tetragonal zircon BiVO4 (I41/amd)
functional: HSE12
calculated bandgap energy: 4.10 eV